Li2ZnN2 (P42/nmc)
functional: r2SCAN
largest atomic moment: 0.75 μB
magnetisation: 0.45 T
size of the spin polarisation at Fermi level: 100 %
lead of parallel spins over the best other order: 51 meV per magnetic atom

ZnAl2Te4 (I-4)
functional: DD-r2SCANH with spin-orbit coupling
excess of the least direct gap over the band gap by DD-r2SCANH: 0.15 eV